DFT results

formula  case  theory  remark  adsorption energy (negative if bound) [eV]
Zr(OEt)4 adsorbed on α-cristobalite SiO2(101) with 4.9 single silanols per nm²  molecular adsorption, coverage 0.61 nm⁻²  HSE06-D3//r²SCAN+rVV10  the same calculation in r2SCAN+rVV10 missed its lab check; counts from the monomer, though the vapour can be largely dimers  -1.51
dicobalt hexacarbonyl tert-butylacetylene adsorbed on Ru(0001), with a full layer of H in fcc hollows  molecular adsorption, coverage 0.63 nm⁻²  r²SCAN+rVV10  not checked against measurements  -0.90